{"compound": "bare Ru(0001)", "system": "reaction Ru(cymene)(chd) → Ru(cymene)* + chd* (Ru(cymene)(chd) = (1,3-cyclohexadiene)(p-cymene)ruthenium) at a full inhibitor layer of butanethiol (bound by BuSH → C4H9S* + ½ H2; 5.7 per nm²), 1.57 nm² cell", "method": "optB88-vdW//r2SCAN+rVV10", "remark": "not checked against measurements; a surface atom is drawn up, over an unknown barrier; from a constrained structure, not a true saddle; its electronic state is in doubt", "saddle-point energy relative to the isolated reactants [eV]": 7.52, "barrier height measured from the adsorbed state [eV]": 8.41, "E_TS(inhibited) − E_TS(uninhibited), each at its best site [eV]": 9.58}
{"compound": "amorphous HfO₂ with 6.7 OH per 100 Å² of surface", "system": "reaction O-H* + Hf(NMe2)4 → O-Hf(NMe2)3* + HNMe2 (Hf(NMe2)4 = tetrakis(dimethylamido)hafnium) at a full inhibitor layer of (dimethylamino)trimethylsilane (bound by SiMe3(NMe2) + H* → SiC3H9* + C2H7N; 2.5 per nm²), less one molecule per cell,, 1.19 nm² cell", "method": "optB88-vdW//r2SCAN+rVV10", "remark": "not checked against measurements; from a constrained structure, not a true saddle; one patch of a glass that a learned potential made", "saddle-point energy relative to the isolated reactants [eV]": -1.10, "E_TS(inhibited) − E_TS(uninhibited), each at its best site [eV]": 0.91}
{"compound": "amorphous Si3N4 with 4.3 NH2 and 4.3 NH per nm²", "system": "reaction [C5H7O2]* + HfCp2Cl2 → Cl* + [C5H7O2]Hf(C5H5)2Cl (HfCp2Cl2 = dichlorobis(cyclopentadienyl)hafnium) at a full inhibitor layer of acetylacetone (enol) (bound by Hacac + NH2* → C5H7O2* + NH3; 3.4 per nm²), less one molecule per cell,, 1.16 nm² cell", "method": "ωB97M-V//r2SCAN+rVV10", "remark": "not checked against measurements; a higher saddle may lie on the way; from a constrained structure, not a true saddle; its edge-sharing tetrahedra may be unusually reactive; one patch of a glass that a learned potential made; the slab has a lower form", "saddle-point energy relative to the isolated reactants [eV]": 2.61, "barrier height measured from the adsorbed state [eV]": 3.73}
{"compound": "amorphous SiO₂ with 4.1 OH per 100 Å² of surface", "system": "reaction Ru(tmm)(CO)3 → Ru(tmm)(CO)2* + CO (Ru(tmm)(CO)3 = tricarbonyl(trimethylenemethane)ruthenium) at a full inhibitor layer of tris(dimethylamino)(methyl)silane (bound by SiMe(NMe2)3 + H* → SiC5H15N2* + C2H7N; 1.4 per nm²), less one molecule per cell,, 1.45 nm² cell", "method": "HSE06-D3(BJ)//r2SCAN+rVV10", "remark": "not checked against measurements; an unconfirmed saddle; one patch of a glass that a learned potential made; the slab has a lower form", "saddle-point energy relative to the isolated reactants [eV]": 1.06, "barrier height measured from the adsorbed state [eV]": 1.91, "E_TS(inhibited) − E_TS(uninhibited), each at its best site [eV]": 0.12}
{"compound": "amorphous TiO₂ with 4.1 OH per 100 Å² of surface", "system": "reaction O-H* + HfCl4 → O-HfCl3* + HCl at a full inhibitor layer of acetic acid (bound by AcOH + OH* → C2H3O2* + H2O; 4.1 per nm²), less one molecule per cell,, 1.46 nm² cell", "method": "ωB97M-V//r2SCAN+rVV10", "remark": "not checked against measurements; one patch of a glass that a learned potential made", "saddle-point energy relative to the isolated reactants [eV]": -0.56, "barrier height measured from the adsorbed state [eV]": 0.69, "E_TS(inhibited) − E_TS(uninhibited), each at its best site [eV]": 0.88, "ΔE_rxn (separated reactants → adsorbed products) [eV]": -0.78, "ΔE, separated reactants → separated products [eV]": -0.46}
{"compound": "clean Mo(110)", "system": "reaction Hf(NMe2)4 → C8H23HfN4* + H* (by C-H scission; Hf(NMe2)4 = tetrakis(dimethylamido)hafnium) at a full inhibitor layer of butylphosphonic acid (bound by BuPO3H2 → PC4H10O3* + ½ H2; 5.9 per nm²), 1.54 nm² cell", "method": "rev-vdW-DF2//r2SCAN+rVV10", "remark": "not checked against measurements; a surface atom is drawn up, over an unknown barrier; from a constrained structure, not a true saddle; its electronic state is in doubt; the inhibitors move aside, over an unknown barrier", "saddle-point energy relative to the isolated reactants [eV]": 9.78, "barrier height measured from the adsorbed state [eV]": 10.26, "E_TS(inhibited) − E_TS(uninhibited), each at its best site [eV]": 12.61}
{"compound": "bare TiN(100)", "system": "reaction [C4H9S]* + HfCl4 → Cl* + [C4H9S]HfCl3 at a full inhibitor layer of butanethiol (bound by BuSH → C4H9S* + ½ H2; 5.6 per nm²), 1.78 nm² cell", "method": "r2SCAN+rVV10", "remark": "not checked against measurements; from a constrained structure, not a true saddle; the reference layer relaxed to a lower form; the top may be a constrained point on the way into the layer", "saddle-point energy relative to the isolated reactants [eV]": 2.29}
{"compound": "amorphous LaAlO3", "system": "reaction La-O + NH3 → La-NH2 + H-O of one molecule with one La-O bond, lowest found in a search over such bonds", "method": "PBE0-D3(BJ) on r2SCAN+rVV10 geometries", "remark": "barely checked against measurements; a learned potential made the glass; probably about 0.2 eV too low, to judge by coupled cluster on molecules; the search is unsure in glasses with a metal; the attacked bond doesn't fully break", "transition-state energy relative to the gas-phase molecule and pristine glass [eV]": -0.56}
{"compound": "amorphous Al₂O₃ with 7.2 OH per 100 Å² of surface", "system": "reaction O-H* + AlMe2(OiPr) → O-AlMe(OiPr)* + CH4 (AlMe2(OiPr) = isopropoxodimethylaluminium) at a full inhibitor layer of (dimethylamino)trimethylsilane (bound by SiMe3(NMe2) + H* → SiC3H9* + C2H7N; 2.7 per nm²), 1.11 nm² cell", "method": "optB88-vdW//r2SCAN+rVV10", "remark": "not checked against measurements; one patch of a glass that a learned potential made; the slab has a lower form", "saddle-point energy relative to the isolated reactants [eV]": -0.16, "barrier height measured from the adsorbed state [eV]": 1.21, "E_TS(inhibited) − E_TS(uninhibited), each at its best site [eV]": 1.66, "ΔE_rxn (separated reactants → adsorbed products) [eV]": -2.35, "ΔE, separated reactants → separated products [eV]": -2.16}
{"compound": "bare W(110)", "system": "reaction HfCp(OMe)3 → C8H13HfO3* + H* (by C-H scission; HfCp(OMe)3 = (cyclopentadienyl)trimethoxohafnium) at a full inhibitor layer of aniline (bound by aniline → C6H6N* + ½ H2; 2.0 per nm²), less one molecule per cell,, 1.48 nm² cell", "method": "optB88-vdW//r2SCAN+rVV10", "remark": "not checked against measurements", "saddle-point energy relative to the isolated reactants [eV]": -1.91, "barrier height measured from the adsorbed state [eV]": 0.79, "E_TS(inhibited) − E_TS(uninhibited), each at its best site [eV]": 0.53, "ΔE_rxn (separated reactants → adsorbed products) [eV]": -2.97}
{"compound": "clean Co(0001)", "system": "reaction MoOF4 → MoF4* + O*, 0.84 nm² cell", "method": "optB88-vdW//r2SCAN+rVV10", "remark": "r2SCAN+rVV10 missed its lab check on barriers; a higher saddle may lie on the way; a lower path may exist; a structure isn't fully relaxed", "saddle-point energy relative to the isolated reactants [eV]": -0.50}
{"compound": "bare (110) face of NiAl", "system": "reaction HfCl4 → HfCl3* + Cl* at a full inhibitor layer of aniline (bound by aniline → C6H6N* + ½ H2; 4.3 per nm²), 0.92 nm² cell", "method": "optB88-vdW//r2SCAN+rVV10", "remark": "not checked against measurements; the inhibitors move aside, over an unknown barrier; the top may be a constrained point on the way into the layer", "saddle-point energy relative to the isolated reactants [eV]": 0.78, "barrier height measured from the adsorbed state [eV]": 1.28, "E_TS(inhibited) − E_TS(uninhibited), each at its best site [eV]": 1.77}